Simulation summary

Crystal  Space group  System  Theory  Remark  Result
CuLiO2  R-3m, no. 166  -  SCAN  not the ground state; doubtful: it includes the strain energy of another functional's geometry  relative total energy (C2/m phase taken as zero) -26.35 meV/atom
MnLi2SiO4  Fmm2, no. 42  +1% (100) biaxial strain  PBE0  -  magnetic moment per atom 0.0 μB per atom